First-principles data

- NbW3S7Se [Pm, #6], -2% [100] uniaxial strain: DFT (PBEsol) average DOS within approximately ±0.4 eV of the Fermi level 0.235 states/eV per atom
- YScAl2P4 [R-3m]: DFT (PBE) average DOS within approximately ±0.4 eV of the Fermi level 0.221 states/eV per atom